gaseous Co(iPr-amd)⁻ (quartet, anion of: (N,N'-diisopropylacetamidinato)cobalt) was studied in ωB97X-D3(BJ) (remark: a ground state's spin is unsure), where its min. Co-N distance (centre to ligand) equals 2.062 Å, its maximum centre-to-ligand Co–N distance equals 2.217 Å and its θ_N-Co-N equals 62 degrees.
gaseous Co(acnac)3 (acnac: 4-methylamino-3-penten-2-onato) was studied in PBE0-D3(BJ), where its shortest Co-N distance, centre to ligand equals 1.930 Å, its maximum centre–ligand Co–N bond distance equals 1.941 Å, its shortest Co-O distance, centre to ligand equals 1.882 Å, its maximum centre–ligand Co–O bond distance equals 1.892 Å, its intrinsic atomic orbital partial charge on the central cobalt equals 1.26 e and its Q_Bader of the central Co equals 1.45 e.